Formula & Space group & Case & Functional & Result \\
\hline
ThIrAl & P-62m & (11-20) surface, ending in Al over 2 Th and, on the other side, ending in 2 Al over 3 Ir & r2SCAN meta-GGA & surface energy averaged over both terminations 1.48 J m-2; average of the principal surface stresses (mean of both faces, tension positive) 1.7 N/m \\
MoS₈V₃(100) surface & No. 8 & top layer 2 S, then 2 V and, on the other side, top layer 2 S, then VMo & r²SCAN+rVV10 & surface energy averaged over both terminations 0.20 J m-2; cleavage energy 25.0 meV/Å^2; average of the principal surface stresses (mean of both faces, tension positive) 0.1 N/m \\
AlPtSi(100) surface & No. 216 & top layer AlSi, then Pt and, on the other side, top layer Pt, then AlSi & r2SCAN meta-GGA & surface energy averaged over both terminations 1.98 J m-2; average of the principal surface stresses (mean of both faces, tension positive) 0.9 N/m \\
zinc tin antimonide (ZnSnSb₂) & No. 122 & (101) surface plane, top layer Sb, then Zn and, on the other side, top layer Zn, then Sb & r²SCAN+rVV10 & surface energy averaged over both terminations 0.71 J m-2; average of the principal surface stresses (mean of both faces, tension positive) 1.2 N/m \\
V7Al45 & C2/m & (20-1) surface, ending in Al over 4 Al and, on the other side, ending in 4 Al over Al & r2SCAN meta-GGA & surface energy averaged over both terminations 1.33 J m-2; average of the principal surface stresses (mean of both faces, tension positive) 2.4 N/m \\
C15 LaPt₂(110) surface & - & top layer Pt, then LaPt and, on the other side, top layer LaPt, then Pt & r2SCAN meta-GGA & surface energy averaged over both terminations 1.43 J m-2; average of the principal surface stresses (mean of both faces, tension positive) 0.7 N/m \\
La2Au3Ga4Al & P-4m2 & (100) surface, ending in LaAu2Ga2 over LaAuGa2Al and, on the other side, ending in LaAuGa2Al over LaAu2Ga2 & r2SCAN meta-GGA & surface energy averaged over both terminations 1.19 J m-2; average of the principal surface stresses (mean of both faces, tension positive) 1.8 N/m \\
Co₂Sc₃Zr₂(100) surface & No. 12 & top layer Sc, then Sc and Zr and, on the other side, top layer Sc, then Zr & r2SCAN meta-GGA & surface energy averaged over both terminations 1.38 J m-2; average of the principal surface stresses (mean of both faces, tension positive) 0.9 N/m \\
Li2Sn5 & P4/mbm & (100) surface, ending in Sn over Sn and Li and, on the other side, ending in Sn over Li & r2SCAN meta-GGA & surface energy averaged over both terminations 0.48 J m-2; average of the principal surface stresses (mean of both faces, tension positive) 0.6 N/m \\
Cu₂O₂S₂Sr₂Zn(103) surface & No. 139 & top layer ZnO, then Sr and, on the other side, top layer Sr, then Cu & r2SCAN meta-GGA & surface energy averaged over both terminations 0.75 J m-2; empty surface state depth below EC 0.18 eV; average of the principal surface stresses (mean of both faces, tension positive) 1.5 N/m \\
Ba₃OP₂(110) surface & No. 55 & top layer 2 Ba, then P and, on the other side, top layer Ba, then Ba and P & r²SCAN+rVV10 & surface energy averaged over both terminations 0.67 J m-2; empty surface state depth below EC 0.31 eV; average of the principal surface stresses (mean of both faces, tension positive) 0.2 N/m \\
FePd₇(101) surface & No. 139 & top layer Pd, then Pd, Pd, Pd, Pd and Fe and, on the other side, top layer Pd, then Pd and Fe & r2SCAN meta-GGA & surface energy averaged over both terminations 1.91 J m-2; average of the principal surface stresses (mean of both faces, tension positive) 1.9 N/m \\
Ba4Mn3ScO12 & R-3m & (01-12) surface, ending in Ba over 2 O and, on the other side, ending in BaO over BaO & r2SCAN meta-GGA & surface energy averaged over both terminations 0.96 J m-2; average of the principal surface stresses (mean of both faces, tension positive) 1.0 N/m \\
AgCuAl2Te4 & I-4 & (101) surface, ending in Ag over Te and, on the other side, ending in Te over Al & r²SCAN+rVV10 & surface energy averaged over both terminations 0.51 J m-2; average of the principal surface stresses (mean of both faces, tension positive) 0.1 N/m \\
LaNiC2 & Amm2 & (111) surface, ending in C over C and La and, on the other side, ending in Ni over La & r2SCAN meta-GGA & surface energy averaged over both terminations 1.16 J m-2; average of the principal surface stresses (mean of both faces, tension positive) 0.2 N/m \\
CuGa₄PtSc₂(001) surface & No. 38 & top layer Sc, then 2 Ga and Pt and, on the other side, top layer Sc, then 2 Ga and Cu & r2SCAN meta-GGA & surface energy averaged over both terminations 1.35 J m-2; average of the principal surface stresses (mean of both faces, tension positive) 0.8 N/m \\